DFT results

crystal  symmetry  theory  result
tetragonal Zr2Ir5AlB2  P4/mbm  r2SCAN  bulk modulus K 260 GPa
monoclinic Ru3Ge2  P2/m  r2SCAN  total magnetic moment per atom 0.00 μB per atom
triclinic Ba2Ir2S5  P1  r2SCAN  enthalpy of formation -1.25 eV atom⁻¹
tetragonal Sc2ZrRu  P4/mmm  r2SCAN  D_calc 5.81 g/cc; cohesive energy (E_coh) 5.32 eV atom⁻¹; N(EF) 0.886 per eV per atom
rhombohedral Ce2Fe6Be11  R-3m  r2SCAN  max. atomic moment 2.35 μB; μ0M 0.00 T; absolute spin polarisation at the Fermi level 0.00 %
rhombohedral Y2HfFe6Ru3B6  R-3m  r2SCAN  enthalpy of formation -0.35 eV atom⁻¹
cubic TaO  Pm-3m  r2SCAN  D_calc 13.16 g/cc
rhombohedral Sr9Mo7O24  R-3  r2SCAN  shear modulus of elasticity 72 GPa; Young modulus 187 GPa